First-principles data

Compound	Symmetry	Case	Method	Result
α-germanium selenide	-	temperature: 600, bands: hse06, carriers: electrons, doping: 19	strained cells' stresses (r2SCAN+rVV10)	longitudinal (P-wave) modulus fed into AMSET 56 GPa
monoclinic ZnSnO2	C2/m, #12	-	r²SCAN	computed band gap 1.93 eV